DFT results

Q: What does DFT (r2SCAN) give for monoclinic HfO2 [P21/c] (+1.5% shear strain between [010] and [001])?
A: The energy relative to the unstrained cell is 0.841 meV/atom and the shear stress is 1.575 GPa.

Task: estimate the hybrid DFT (HSE06) result for Sn4CGe3 [#156] (+1.8% [0001]/[1-100] shear strain).
Answer: energy relative to the unstrained cell 0.821 meV/atom and shear stress 0.576 GPa

Task: estimate the DFT (r2SCAN) result for ScAgHfS4 [Imma] (-3% uniaxial strain along [010]).
Answer: energy relative to the unstrained cell 4.236 meV/atom and uniaxial stress, positive in tension -2.035 GPa

Task: estimate the PET-MAD-S 1.6 (machine-learned potential) result for InAl5N6 [#156] (biaxially strained by -3% in the (0001) plane, cell otherwise fixed).
Answer: energy relative to the unstrained cell 29.75 meV/atom and mean in-plane stress, positive in tension -15.22 GPa

Task: estimate the LAK result for Ga4BPAs4 [#44] (+2% isotropic strain within the (100) plane).
Answer: energy relative to the unstrained cell 9.982 meV/atom and mean in-plane stress, positive in tension 3.479 GPa

Q: What does PET-OMAD-S+D3(BJ) (machine-learned potential) give for MgHg5SeTe5 [P3m1] (-2.25% uniaxial strain along [1-100])?
A: The energy relative to the unstrained cell is 1.446 meV/atom and the uniaxial stress, positive in tension is -0.649 GPa.

Task: estimate the PET-OMAD-S (machine-learned potential) result for Nb6MoRu [#139] (+1.2% [110]/[001] shear strain).
Answer: energy relative to the unstrained cell 0.329 meV/atom and shear stress 0.520 GPa

Task: estimate the MS-PBEl result for ordered Cd0.6Hg0.4S0.2Se0.8 [#160] (+2% axial strain in the [0001] direction).
Answer: energy relative to the unstrained cell 1.979 meV/atom and uniaxial stress, positive in tension 1.209 GPa

Task: estimate the PET-OMat-S (machine-learned potential) result for Hf2Ni4ZnGa [#164] (uniaxial strain ∥ [1-100]: +1.6%, transverse dimensions constant).
Answer: energy relative to the unstrained cell 2.719 meV/atom and uniaxial stress, positive in tension 3.708 GPa

Q: What does LAK give for Co7Sn [#225] (+0.8% axial strain in the [110] direction) (remark: doubtful)?
A: The energy relative to the unstrained cell is 0.126 meV/atom and the uniaxial stress, positive in tension is 0.703 GPa.

Task: estimate the DFT (PBEsol) result for D019 Ti3Sn [P63/mmc] (-1% biaxial strain in the (0001) plane).
Answer: energy relative to the unstrained cell 3.081 meV/atom and mean in-plane stress, positive in tension -2.594 GPa

Q: What does DFT (r2SCAN) give for N-niobium(V) oxide (+1% isotropic strain within the (001) plane)?
A: The energy relative to the unstrained cell is 3.578 meV/atom and the mean in-plane stress, positive in tension is 3.972 GPa.

Task: estimate the MACE-MPA-0+D3(BJ) (machine-learned potential) result for Sb2Se2Te [#166] (uniaxial strain ∥ [11-20]: +2%, transverse dimensions constant).
Answer: energy relative to the unstrained cell 2.329 meV/atom and uniaxial stress, positive in tension 1.309 GPa

Q: What does hybrid DFT (HSE06) give for Mg2HfZrN4 [P2/m] (+2% biaxial strain in the (001) plane) (remark: doubtful)?
A: The energy relative to the unstrained cell is 12.85 meV/atom.

Q: What does MACE-MPA-0 (machine-learned potential) give for Ru9Pt [P-6m2] (+5.4% shear strain between [1-100] and [11-20])?
A: The energy relative to the unstrained cell is 27.45 meV/atom and the shear stress is 11.36 GPa.

Task: estimate the PET-MAD-S 1.6 (machine-learned potential) result for Mg4CuPdGe2 [#187] (+1% axial strain in the [1-100] direction).
Answer: energy relative to the unstrained cell 0.443 meV/atom and uniaxial stress, positive in tension 0.849 GPa